Task: estimate the r2SCAN result for Mn$_{3}$Lu$_{2}$Si$_{5}$ [P4/mnc].
Answer: volume per atom 15 Å³ per atom

Q: What does HSE06 give for Ca$_{2}$Ba$_{2}$P$_{2}$Te [R-3m]?
A: The calculated smallest direct band-gap energy E$_{g}$,dir is 2.29 eV.